First-principles data

crystal  symmetry  functional  ΔHf [eV/atom]
TiPdSi  No. 62  DFT (r2SCAN)  -0.87
La₄AuGa₃  No. 25  DFT (r2SCAN)  -0.70
Ag₂SiS₃  No. 15  DFT (r2SCAN)  -0.36
ordered Mg₀.₅Zn₀.₅Rh  No. 123  DFT (r2SCAN)  -0.46
Ti2SbP  R3m  DFT (r2SCAN)  -0.95
Pd₁₄CuSb  No. 38  DFT (r2SCAN)  -0.11
Y2Sc2Ga2O  I4/mmm  DFT (r2SCAN)  -1.46
Ba2AuIn  P4/mmm  DFT (r2SCAN)  -0.60
C15H13IN2OS  P-1  r2SCAN+rVV10  -0.07
Ag₃ZnAl₄  No. 31  DFT (r2SCAN)  0.02
K3Ag2Zr4F23  P21/c  DFT (r2SCAN)  -3.40
FrLiS  No. 129  r2SCAN+rVV10  -1.36
Bi2ZnO6  P-31m  DFT (r2SCAN)  -0.94
ordered BaFe₂As₀.₅P₁.₅  No. 38  DFT (r2SCAN)  -0.78
BaCa₅  No. 8  DFT (r2SCAN)  0.01
Ca₃Ni₂Zn₉  No. 71  DFT (r2SCAN)  -0.26